Ta6VTi in P4/mmm / HSE / calculated band gap: 0.0 eV
PbAu3Ba2 in Pmm2 / HSE / calculated band gap: 0.0 eV
Na3HF2 in Immm, +1.6% uniaxial strain along [001], other dimensions held / HSE / calculated band gap: 5.7 eV
Al2FeMn in P4/mmm, (100) biaxial strain, ε∥ = +2%, ε⊥ = 0 / HSE / calculated band gap: 0.0 eV